DFT results

Calculations on the reaction Mo(PF₃)₆(g) + 2 SiH₄(g) → MoSi₂(s) + 6 PF₃(g) + 4 H₂(g) with rev-vdW-DF2 (remark: this method missed its lab check, putting depositions too far uphill) yield a reaction free energy with each gas at 1 bar (200 °C) of -4.20 eV, a reaction free energy with each gas at 1 bar (300 °C) of -5.22 eV and a reaction free energy with each gas at 1 bar (400 °C) of -6.23 eV.